Calculated properties

sodium trifluorozincate (space group Pnma, No. 62) ((001) biaxial strain, ε = +3%) was studied in r²SCAN (remark: doubtful), where its direction-averaged hole mass mh (harmonic mean) equals 1.657 m_0.